DFT results

Task: estimate the ωB97M-V/SMD//B3LYP-D4 with no outer waters result for the aqueous half-reaction [MoOF3(OH)(H2O)] + H⁺ + e⁻ ⇌ [MoOF3(H2O)2] (remark: this method missed its lab check; the method's mean absolute error on like measurements is 0.49 V).
Answer: E° vs SHE 0.82 V

Task: estimate the ωB97M-V/C-PCM//B3LYP-D4 with no outer waters and a literature proton hydration energy result for the aqueous half-reaction [Mo(OH)3(H2O)3]⁺ + e⁻ ⇌ [Mo(OH)3(H2O)3] (remark: the same calculation in ωB97M-V/SMD missed its lab check).
Answer: E° vs SHE -0.49 V

Q: What does r²SCAN-D4/SMD//B3LYP-D4 with no outer waters give for the aqueous half-reaction [MoOF2(OH)2]⁻ + H2O + H⁺ + e⁻ ⇌ [MoF2(OH)3(H2O)]⁻ (remark: the same calculation in ωB97M-V/SMD missed its lab check; the method's mean absolute error on like measurements is 0.26 V)?
A: The E° vs SHE is -0.84 V.

Q: What does r²SCAN-D4/SMD//B3LYP-D4 with no outer waters and a literature proton hydration energy give for the one-electron reduction of [VOCl₂(H₂O)₃]⁺ to [VOCl₂(H₂O)₃] in aqueous solution (remark: the same calculation in ωB97M-V/SMD missed its lab check; the method's mean absolute error on like measurements is 0.26 V)?
A: The E° vs SHE is 1.43 V.

Task: estimate the ωB97M-V/C-PCM//B3LYP-D4 with no outer waters result for the aqueous half-reaction [Ir(OH)6]²⁻ + H⁺ + e⁻ ⇌ [Ir(OH)5(H2O)]²⁻ (remark: the same calculation in ωB97M-V/SMD missed its lab check).
Answer: E° vs SHE 0.05 V

Task: estimate the r²SCAN-D4/SMD//B3LYP-D4 with no outer waters and a literature proton hydration energy result for the aqueous half-reaction [Co(NH3)(H2O)5]³⁺ + e⁻ ⇌ [Co(NH3)(H2O)5]²⁺ (remark: the same calculation in ωB97M-V/SMD missed its lab check; the method's mean absolute error on like measurements is 0.26 V).
Answer: E° vs SHE 1.66 V

Task: estimate the ωB97M-V/SMD//B3LYP-D4 with no outer waters and a literature proton hydration energy result for the aqueous half-reaction [MoO2(OH)(H2O)3]⁺ + e⁻ ⇌ [MoO(OH)3(H2O)] + H2O (remark: this method missed its lab check; the method's mean absolute error on like measurements is 0.49 V).
Answer: E° vs SHE 0.59 V

Q: What does ωB97M-V/SMD//B3LYP-D4 with 12 explicit outer waters give for the aqueous half-reaction [Mn(H2O)6]³⁺ + e⁻ ⇌ [Mn(H2O)6]²⁺ (remark: the method's mean absolute error on like measurements is 0.19 V)?
A: The E° vs SHE is 1.62 V.

Task: estimate the PBE0-D3(BJ)/SMD//B3LYP-D4 with no outer waters and a literature proton hydration energy result for the aqueous half-reaction [Co(C3H4N2)(H2O)5]³⁺ + e⁻ ⇌ [Co(C3H4N2)(H2O)5]²⁺ (ligand, in any protonation state: pyrazole) (remark: the same calculation in ωB97M-V/SMD missed its lab check; the method's mean absolute error on like measurements is 0.38 V).
Answer: E° vs SHE 2.64 V

Task: estimate the ωB97M-V/SMD//B3LYP-D4 with 12 explicit outer waters plus a DLPNO-CCSD(T) correction found without them result for the aqueous half-reaction [Pt(OH)4(H2O)2] + 2 H⁺ + 2 e⁻ ⇌ [Pt(OH)2(H2O)2] + 2 H2O (remark: the method's mean absolute error on like measurements is 0.09 V).
Answer: E° vs SHE 0.91 V

Q: What does PBE0-D3(BJ)/SMD//B3LYP-D4 with no outer waters give for the aqueous half-reaction [CrO2Cl2(H2O)2] + 3 H⁺ + 3 e⁻ ⇌ [CrCl2(OH)(H2O)3] (remark: the same calculation in ωB97M-V/SMD missed its lab check; the method's mean absolute error on like measurements is 0.38 V)?
A: The E° vs SHE is 1.66 V.

Task: estimate the ωB97M-V/SMD//B3LYP-D4 with no outer waters result for the aqueous half-reaction [PtCl2(OH)2(H2O)2] + 2 H⁺ + 2 e⁻ ⇌ [PtCl2(H2O)2] + 2 H2O (remark: this method missed its lab check; the method's mean absolute error on like measurements is 0.49 V).
Answer: E° vs SHE 1.24 V

Q: What does ωB97M-V/SMD//B3LYP-D4 with 12 explicit outer waters give for the aqueous half-reaction [MoO2F3(H2O)]⁻ + e⁻ ⇌ [MoOF3(OH)2]²⁻ (remark: the method's mean absolute error on like measurements is 0.19 V)?
A: The E° vs SHE is -0.06 V.

Task: estimate the LC-ωPBE-D3(BJ)/SMD//B3LYP-D4 with no outer waters result for the aqueous half-reaction [TeO2(OH)4]²⁻ + 2 H⁺ + 2 e⁻ ⇌ [TeO2(OH)2]²⁻ + 2 H2O (remark: the same calculation in ωB97M-V/SMD missed its lab check; the method's mean absolute error on like measurements is 0.44 V).
Answer: E° vs SHE 0.85 V

Q: What does ωB97M-V/C-PCM//B3LYP-D4 with no outer waters give for the aqueous half-reaction [SnF3(OH)3]²⁻ + 2 H⁺ + 2 e⁻ ⇌ [SnF3(OH)]²⁻ + 2 H2O (remark: the same calculation in ωB97M-V/SMD missed its lab check)?
A: The E° vs SHE is -0.06 V.

Q: What does r²SCAN-D4/SMD//B3LYP-D4 with 12 explicit outer waters give for the aqueous half-reaction [Ir(NH3)6]⁴⁺ + e⁻ ⇌ [Ir(NH3)6]³⁺ (remark: the method's mean absolute error on like measurements is 0.30 V)?
A: The E° vs SHE is 2.26 V.

Task: estimate the ωB97M-V/C-PCM//B3LYP-D4 with no outer waters result for the aqueous half-reaction [MoO2(H2O)4]²⁺ + H⁺ + e⁻ ⇌ [MoO(OH)(H2O)4]²⁺ (remark: the same calculation in ωB97M-V/SMD missed its lab check).
Answer: E° vs SHE 0.73 V

Task: estimate the ωB97M-V/C-PCM//B3LYP-D4 with no outer waters and a literature proton hydration energy result for the aqueous half-reaction [RuOF4(HF)] + 2 e⁻ ⇌ [RuF5(OH)]²⁻ (remark: the same calculation in ωB97M-V/SMD missed its lab check).
Answer: E° vs SHE 2.41 V

Task: estimate the ωB97M-V/SMD//B3LYP-D4 with 12 explicit outer waters result for the aqueous half-reaction [Fe(OH)3(H2O)3] + e⁻ ⇌ [Fe(OH)3(H2O)]⁻ + 2 H2O (remark: the method's mean absolute error on like measurements is 0.19 V).
Answer: E° vs SHE -0.12 V

Task: estimate the ωB97M-V/SMD//B3LYP-D4 with no outer waters and a literature proton hydration energy result for the one-electron reduction of [Ru(OH)₂(H₂O)₄]⁺ to [Ru(OH)₂(H₂O)₄] in aqueous solution (remark: this method missed its lab check; the method's mean absolute error on like measurements is 0.49 V).
Answer: E° vs SHE -0.65 V

Q: What does r²SCAN-D4/SMD//B3LYP-D4 with no outer waters and a literature proton hydration energy give for the aqueous half-reaction [RuOF3(OH)(H2O)] + 2 e⁻ ⇌ [RuF3(OH)3]²⁻ (remark: the same calculation in ωB97M-V/SMD missed its lab check; the method's mean absolute error on like measurements is 0.26 V)?
A: The E° vs SHE is 0.93 V.

Task: estimate the r²SCAN-D4/SMD//B3LYP-D4 with no outer waters result for the proton-coupled electron transfer [Ni(OH)₂(H₂O)₄]⁺ + e⁻ + H⁺ → [Ni(OH)(H₂O)₅]⁺ in water (remark: the same calculation in ωB97M-V/SMD missed its lab check; the method's mean absolute error on like measurements is 0.26 V).
Answer: E° vs SHE 1.60 V

Task: estimate the r²SCAN-D4/SMD//B3LYP-D4 with no outer waters and a literature proton hydration energy result for the aqueous half-reaction [MoOF(OH)3]⁻ + H2O + e⁻ ⇌ [MoF(OH)5]²⁻ (remark: the same calculation in ωB97M-V/SMD missed its lab check; the method's mean absolute error on like measurements is 0.26 V).
Answer: E° vs SHE -1.79 V

Q: What does PBE0-D3(BJ)/SMD//B3LYP-D4 with no outer waters give for the aqueous half-reaction [MoO2Cl2(H2O)2] + H⁺ + e⁻ ⇌ [MoOCl2(OH)(H2O)2] (remark: the same calculation in ωB97M-V/SMD missed its lab check; the method's mean absolute error on like measurements is 0.38 V)?
A: The E° vs SHE is 0.40 V.

Q: What does PBE0-D3(BJ)/SMD//B3LYP-D4 with no outer waters and a literature proton hydration energy give for the aqueous half-reaction [RuO2(OH)(H2O)2]⁺ + H2O + 2 e⁻ ⇌ [Ru(OH)5(H2O)]⁻ (remark: the same calculation in ωB97M-V/SMD missed its lab check; the method's mean absolute error on like measurements is 0.38 V; a closed shell was kept, though an open one is lower)?
A: The E° vs SHE is 0.90 V.

Q: What does r²SCAN-D4/SMD//B3LYP-D4 with 12 explicit outer waters give for the aqueous half-reaction [Mn(NH3)4(H2O)2]³⁺ + e⁻ ⇌ [Mn(NH3)4(H2O)2]²⁺ (remark: the method's mean absolute error on like measurements is 0.30 V)?
A: The E° vs SHE is 0.47 V.

Q: What does ωB97M-V/SMD//B3LYP-D4 with 12 explicit outer waters give for the aqueous half-reaction [WO2Cl2(H2O)2] + H⁺ + e⁻ ⇌ [WOCl2(OH)(H2O)2] (remark: the method's mean absolute error on like measurements is 0.19 V)?
A: The E° vs SHE is 0.33 V.

Task: estimate the LC-ωPBE-D3(BJ)/SMD//B3LYP-D4 with no outer waters and a literature proton hydration energy result for the aqueous half-reaction [RuO2F2(H2O)] + H2O + 2 e⁻ ⇌ [RuF2(OH)4]²⁻ (remark: the same calculation in ωB97M-V/SMD missed its lab check; the method's mean absolute error on like measurements is 0.44 V).
Answer: E° vs SHE 1.01 V

Q: What does r²SCAN-D4/SMD//B3LYP-D4 with no outer waters and a literature proton hydration energy give for the aqueous half-reaction [Ru(NH2OH)(H2O)5]³⁺ + e⁻ ⇌ [Ru(NH2OH)(H2O)5]²⁺ (ligand, in any protonation state: hydroxylamine) (remark: the same calculation in ωB97M-V/SMD missed its lab check; the method's mean absolute error on like measurements is 0.26 V)?
A: The E° vs SHE is 0.50 V.

Task: estimate the ωB97M-V/SMD//B3LYP-D4 with no outer waters and a literature proton hydration energy result for the aqueous half-reaction [VOCl(OH)(H2O)3]⁺ + e⁻ ⇌ [VOCl(OH)(H2O)2] + H2O (remark: this method missed its lab check; the method's mean absolute error on like measurements is 0.49 V).
Answer: E° vs SHE 1.66 V

Q: What does ωB97M-V/SMD//B3LYP-D4 with 12 explicit outer waters give for the aqueous half-reaction [Ru(C2H7NO)(H2O)4]³⁺ + e⁻ ⇌ [Ru(C2H7NO)(H2O)4]²⁺ (ligand, in any protonation state: ethanolamine) (remark: the method's mean absolute error on like measurements is 0.19 V)?
A: The E° vs SHE is 0.20 V.

Q: What does ωB97M-V/SMD//B3LYP-D4 with no outer waters give for the aqueous half-reaction [MoCl3(OH)2(H2O)]⁻ + H⁺ + e⁻ ⇌ [MoCl3(OH)(H2O)2]⁻ (remark: this method missed its lab check; the method's mean absolute error on like measurements is 0.49 V)?
A: The E° vs SHE is 0.07 V.